Calculated properties

| compound | symmetry | functional | result |
|---|---|---|---|
| tetragonal BaEuAg2Te2F2 | #99 | r²SCAN | electron effective mass 0.28 m_e |
| trigonal La2Pt4InSn | #164 | r²SCAN | electrons per atom (filled shells, In 5s) 1.2; band centre from the Fermi level (filled shells, In 5s) -6.30 eV; electrons per atom (filled shells, In 5p) 2.0; band centre from the Fermi level (filled shells, In 5p) -3.47 eV; electrons per atom (filled shells, Sn 5s) 1.4; band centre from the Fermi level (filled shells, Sn 5s) -8.14 eV |
| monoclinic Li2In2Te3S | #5 | r²SCAN + SOC | valence spin splitting 10 meV; valence spin splitting coefficient α 0.37 eV Å; conduction spin splitting 17 meV; conduction spin splitting coefficient α 0.43 eV Å |
| tetragonal YCo4Si2 | #136 | r²SCAN | magnetisation 0.69 T; spin polarisation at Fermi level -31 % |